First-principles data

Q: What does r2SCAN give for the neutral $\mathrm{Ag_{Ga}}$ defect in Sc$_{2}$AgGa [P4/mmm] (cell size N$_{atoms}$ = 32)?
A: The average DOS within approximately ±0.4 eV of the Fermi level is 0.713 states/eV per atom.

Q: What does HSE06 give for the $\mathrm{Zn_{Si}}$ defect in FeSi-type TcSi (1 out of 16)?
A: The average DOS within approximately ±0.4 eV of the Fermi level is 0.471 states/eV per atom.

Task: estimate the HSE12 result for F substituting for N (site 3 of 8) in Cr2WMoN4 [P3m1] (4.17% F).
Answer: average DOS within approximately ±0.4 eV of the Fermi level 0.251 states/eV per atom

Task: estimate the HSE06+D3(BJ) result for ordered SnS$_{1.5}$Te$_{0.5}$ [Pm].
Answer: average DOS within approximately ±0.4 eV of the Fermi level 0.086 states/eV per atom

Task: estimate the r2SCAN+D4 result for the neutral $\mathrm{In_{i}}$ defect in MgIn$_{8}$Bi$_{6}$ [R$\bar{3}$] (cell size N$_{atoms}$ = 30).
Answer: average DOS within approximately ±0.4 eV of the Fermi level 0.411 states/eV per atom

Task: estimate the r2SCAN result for Bi substituting for Sb in Sr2Rh5Sb4 [Fmmm] (1 in 12).
Answer: average DOS within approximately ±0.4 eV of the Fermi level 0.520 states/eV per atom

Q: What does rev-vdW-DF2 give for ordered PtSe$_{1.2}$Te$_{0.8}$ [P$\bar{1}$]?
A: The average DOS within approximately ±0.4 eV of the Fermi level is 0.362 states/eV per atom.

Task: estimate the LDA result for the $\mathrm{Si_{As}}$ defect in Ni$_{5}$GaAs [P4/mmm] (1 out of 4).
Answer: average DOS within approximately ±0.4 eV of the Fermi level 0.598 states/eV per atom

Task: estimate the r2SCAN result for As substituting for P in LaPd4P2 [P42/mnm] (1 in 8).
Answer: average DOS within approximately ±0.4 eV of the Fermi level 0.601 states/eV per atom

Task: estimate the r2SCAN result for the neutral $\mathrm{H_{i}}$ defect in Mg$_{3}$HfNi$_{4}$ [P4/mmm] (cell size N$_{atoms}$ = 32).
Answer: average DOS within approximately ±0.4 eV of the Fermi level 0.552 states/eV per atom

Q: What does HSE06 give for the neutral $\mathrm{Ni_{Pd}}$ defect (next to 4 Au, 4 In and 3 Pd) in PdNiAuIn$_{2}$ [P3m1] (cell size N$_{atoms}$ = 30)?
A: The average DOS within approximately ±0.4 eV of the Fermi level is 0.365 states/eV per atom.

Q: What does PBEsol give for In$_{5}$Ga$_{2}$As$_{2}$Sb$_{5}$ [R3m] (remark: doubtful: it relaxed to a cell whose proportions differ from the given one's by over 8%)?
A: The average DOS within approximately ±0.4 eV of the Fermi level is 0.067 states/eV per atom.

Q: What does r2SCAN+SOC give for ordered Hf$_{0.25}$Zr$_{0.75}$ [Pmm2]?
A: The average DOS within approximately ±0.4 eV of the Fermi level is 0.973 states/eV per atom.

Task: estimate the PBEsol result for IrRhNi$_{2}$ [P4mm].
Answer: average DOS within approximately ±0.4 eV of the Fermi level 1.564 states/eV per atom, spin polarisation near the Fermi level -7.35 % and maximum local spin moment 0.270 μ_B

Q: What does PBEsol give for a neutral Sb vacancy (site 2 of 4) in Sb4SeTe5 [Imm2] (30-atom cell)?
A: The average DOS within approximately ±0.4 eV of the Fermi level is 0.539 states/eV per atom.

Q: What does r2SCAN give for the neutral $\mathrm{v_{N}}$ defect (site 1 of 4) in Ti$_{4}$NbCN$_{4}$ [R3m] (cell size N$_{atoms}$ = 40)?
A: The average DOS within approximately ±0.4 eV of the Fermi level is 0.369 states/eV per atom.